Calculated properties

Compound, Space group, System, Theory, Outer atoms move out from slab middle (P) [Å]
triclinic CuP₁₅(11̄0) slab, P1̄, terminated by 2 P over P, r²SCAN+rVV10, 0.07